InNaO (#123) (biaxially strained by +1.5% in the (110) plane) was studied in PBE, where its electronic DOS in a window of about ±0.2 eV centered on the Fermi energy equals 0.222 states/eV per atom, its strain energy E_s equals 3.259 meV/atom and its average in-plane normal stress (+ tensile, − compressive) equals 1.992 GPa.